{"formula": "La3Fe7B2", "sg": "R-3m", "xc": "r2SCAN meta-GGA", "average partial charge on lanthanum by Bader partitioning [e]": 1.07, "average partial charge on iron by Bader partitioning [e]": -0.18, "average partial charge on boron by Bader partitioning [e]": -0.97}
{"formula": "CaFe3O12Ti4", "sg": "No. 204", "xc": "r2SCAN+U", "average partial charge on calcium by Bader partitioning [e]": 1.62, "average partial charge on iron by Bader partitioning [e]": 1.49, "average partial charge on titanium by Bader partitioning [e]": 2.39, "average partial charge on oxygen by Bader partitioning [e]": -1.30}
{"formula": "ordered Ta1.5Nb1.5Ru", "sg": "No. 71", "xc": "r2SCAN meta-GGA", "average partial charge on tantalum by Bader partitioning [e]": 0.32, "average partial charge on niobium by Bader partitioning [e]": 0.50, "average partial charge on ruthenium by Bader partitioning [e]": -1.23}
{"formula": "TaNbMo4", "sg": "Cmmm", "xc": "r2SCAN meta-GGA", "average partial charge on tantalum by Bader partitioning [e]": 0.51, "average partial charge on niobium by Bader partitioning [e]": 0.67, "average partial charge on molybdenum by Bader partitioning [e]": -0.29}
{"formula": "Rh2Ir9Pt", "sg": "P4/mmm", "xc": "r2SCAN meta-GGA", "average partial charge on rhodium by Bader partitioning [e]": 0.17, "average partial charge on iridium by Bader partitioning [e]": -0.02, "average partial charge on platinum by Bader partitioning [e]": -0.14}
{"formula": "AsGe2Hg2P3", "sg": "No. 5", "xc": "r2SCAN meta-GGA", "average partial charge on mercury by Bader partitioning [e]": 0.21, "average partial charge on germanium by Bader partitioning [e]": 0.71, "average partial charge on arsenic by Bader partitioning [e]": -0.35, "average partial charge on phosphorus by Bader partitioning [e]": -0.50}
{"formula": "Sc2CoNiGa4", "sg": "Amm2", "xc": "r2SCAN meta-GGA", "average partial charge on scandium by Bader partitioning [e]": 1.56, "average partial charge on cobalt by Bader partitioning [e]": -0.89, "average partial charge on nickel by Bader partitioning [e]": -0.93, "average partial charge on gallium by Bader partitioning [e]": -0.32}
{"formula": "TiTaPd", "sg": "P4/nmm", "xc": "r2SCAN meta-GGA", "average partial charge on tantalum by Bader partitioning [e]": 0.49, "average partial charge on palladium by Bader partitioning [e]": -1.12}
{"formula": "Rh2ScSn", "sg": "No. 139", "xc": "r2SCAN meta-GGA", "average partial charge on scandium by Bader partitioning [e]": 1.58, "average partial charge on rhodium by Bader partitioning [e]": -0.98, "average partial charge on tin by Bader partitioning [e]": 0.37}
{"formula": "ScZr2Pd3", "sg": "P4/mmm", "xc": "r2SCAN meta-GGA", "average partial charge on scandium by Bader partitioning [e]": 1.59, "average partial charge on zirconium by Bader partitioning [e]": 1.49, "average partial charge on palladium by Bader partitioning [e]": -1.52}
{"formula": "Al3Cu2FeHfZr2", "sg": "No. 38", "xc": "r2SCAN meta-GGA", "average partial charge on hafnium by Bader partitioning [e]": 1.42, "average partial charge on zirconium by Bader partitioning [e]": 1.43, "average partial charge on iron by Bader partitioning [e]": -2.89, "average partial charge on copper by Bader partitioning [e]": -2.16, "average partial charge on aluminum by Bader partitioning [e]": 0.98}
{"formula": "HfPt2Y2", "sg": "No. 127", "xc": "r2SCAN meta-GGA", "average partial charge on yttrium by Bader partitioning [e]": 1.65, "average partial charge on hafnium by Bader partitioning [e]": 0.94, "average partial charge on platinum by Bader partitioning [e]": -2.12}
{"formula": "Ca2YAgS4", "sg": "P2/m", "xc": "r2SCAN meta-GGA", "average partial charge on silver by Bader partitioning [e]": 0.48, "average partial charge on calcium by Bader partitioning [e]": 1.51, "average partial charge on yttrium by Bader partitioning [e]": 2.05, "average partial charge on sulfur by Bader partitioning [e]": -1.39}
{"formula": "BaBi2O4", "sg": "R-3m", "xc": "r2SCAN+rVV10", "average partial charge on barium by Bader partitioning [e]": 1.60, "average partial charge on bismuth by Bader partitioning [e]": 1.75, "average partial charge on oxygen by Bader partitioning [e]": -1.28}
{"formula": "BBr6Zr4", "sg": "No. 55", "xc": "r2SCAN+rVV10", "average partial charge on zirconium by Bader partitioning [e]": 1.62, "average partial charge on boron by Bader partitioning [e]": -2.29, "average partial charge on bromine by Bader partitioning [e]": -0.70}
{"formula": "Cs3Pb2I3Br4", "sg": "Immm", "xc": "r2SCAN+rVV10", "average partial charge on cesium by Bader partitioning [e]": 0.87, "average partial charge on lead by Bader partitioning [e]": 1.09, "average partial charge on iodine by Bader partitioning [e]": -0.64, "average partial charge on bromine by Bader partitioning [e]": -0.72}
{"formula": "Sr5SnGe2", "sg": "I4/mcm", "xc": "r2SCAN meta-GGA", "average partial charge on strontium by Bader partitioning [e]": 1.28, "average partial charge on tin by Bader partitioning [e]": -2.58, "average partial charge on germanium by Bader partitioning [e]": -1.92}
{"formula": "As2CsCu2K3", "sg": "No. 6", "xc": "r2SCAN+rVV10", "average partial charge on cesium by Bader partitioning [e]": 0.65, "average partial charge on potassium by Bader partitioning [e]": 0.74, "average partial charge on copper by Bader partitioning [e]": -0.13, "average partial charge on arsenic by Bader partitioning [e]": -1.31}
{"formula": "Co15Ti2Y2", "sg": "No. 166", "xc": "r2SCAN meta-GGA", "average partial charge on yttrium by Bader partitioning [e]": 1.65, "average partial charge on titanium by Bader partitioning [e]": 1.22, "average partial charge on cobalt by Bader partitioning [e]": -0.38}
{"formula": "Co2O8PbV2", "sg": "No. 110", "xc": "r2SCAN+U", "average partial charge on lead by Bader partitioning [e]": 1.49, "average partial charge on cobalt by Bader partitioning [e]": 1.47, "average partial charge on vanadium by Bader partitioning [e]": 2.27, "average partial charge on oxygen by Bader partitioning [e]": -1.12}
{"formula": "Ge6Ni4Sc5", "sg": "No. 71", "xc": "r2SCAN meta-GGA", "average partial charge on scandium by Bader partitioning [e]": 1.55, "average partial charge on nickel by Bader partitioning [e]": -0.48, "average partial charge on germanium by Bader partitioning [e]": -0.97}
{"formula": "LiSe3ThTl", "sg": "No. 63", "xc": "r2SCAN+rVV10", "average partial charge on lithium by Bader partitioning [e]": 0.87, "average partial charge on thallium by Bader partitioning [e]": 0.61, "average partial charge on thorium by Bader partitioning [e]": 2.23, "average partial charge on selenium by Bader partitioning [e]": -1.24}
{"formula": "Li4MnNi3O16P4", "sg": "No. 6", "xc": "r2SCAN+U", "average partial charge on lithium by Bader partitioning [e]": 0.91, "average partial charge on nickel by Bader partitioning [e]": 1.42, "average partial charge on manganese by Bader partitioning [e]": 1.60, "average partial charge on phosphorus by Bader partitioning [e]": 3.85, "average partial charge on oxygen by Bader partitioning [e]": -1.56}
{"formula": "PuScSn6", "sg": "P4/mmm", "xc": "r2SCAN meta-GGA", "average partial charge on plutonium by Bader partitioning [e]": 1.12, "average partial charge on scandium by Bader partitioning [e]": 1.45, "average partial charge on tin by Bader partitioning [e]": -0.43}
{"formula": "In6Mg5Zn", "sg": "No. 71", "xc": "r2SCAN meta-GGA", "average partial charge on magnesium by Bader partitioning [e]": 1.44, "average partial charge on zinc by Bader partitioning [e]": -0.41, "average partial charge on indium by Bader partitioning [e]": -1.14}
{"formula": "BiPt6Zn", "sg": "No. 123", "xc": "r2SCAN meta-GGA", "average partial charge on platinum by Bader partitioning [e]": -0.31, "average partial charge on zinc by Bader partitioning [e]": 0.81, "average partial charge on bismuth by Bader partitioning [e]": 1.08}
{"formula": "AcRbTe4", "sg": "No. 125", "xc": "r2SCAN+rVV10", "average partial charge on rubidium by Bader partitioning [e]": 0.79, "average partial charge on actinium by Bader partitioning [e]": 1.87, "average partial charge on tellurium by Bader partitioning [e]": -0.67}
{"formula": "C3H4AgN3", "sg": "No. 33", "xc": "r2SCAN+rVV10", "average partial charge on silver by Bader partitioning [e]": 0.59, "average partial charge on carbon by Bader partitioning [e]": 0.71, "average partial charge on nitrogen by Bader partitioning [e]": -0.97, "average partial charge on hydrogen by Bader partitioning [e]": 0.04}
{"formula": "Cs2Pa3IrO12", "sg": "C2/m", "xc": "r2SCAN meta-GGA", "average partial charge on cesium by Bader partitioning [e]": 0.92, "average partial charge on protactinium by Bader partitioning [e]": 3.00, "average partial charge on iridium by Bader partitioning [e]": 2.54, "average partial charge on oxygen by Bader partitioning [e]": -1.11}
{"formula": "CuGaGeS4", "sg": "No. 82", "xc": "r2SCAN meta-GGA", "average partial charge on copper by Bader partitioning [e]": 0.54, "average partial charge on gallium by Bader partitioning [e]": 1.30, "average partial charge on germanium by Bader partitioning [e]": 1.39, "average partial charge on sulfur by Bader partitioning [e]": -0.81}
{"formula": "Ge6Mn6Yb", "sg": "No. 38", "xc": "r2SCAN meta-GGA", "average partial charge on ytterbium by Bader partitioning [e]": 1.38, "average partial charge on manganese by Bader partitioning [e]": 0.40, "average partial charge on germanium by Bader partitioning [e]": -0.63}
{"formula": "Ir2LaMg3PtY2", "sg": "No. 38", "xc": "r2SCAN meta-GGA", "average partial charge on lanthanum by Bader partitioning [e]": 1.30, "average partial charge on yttrium by Bader partitioning [e]": 1.65, "average partial charge on magnesium by Bader partitioning [e]": 1.45, "average partial charge on iridium by Bader partitioning [e]": -2.78, "average partial charge on platinum by Bader partitioning [e]": -3.37}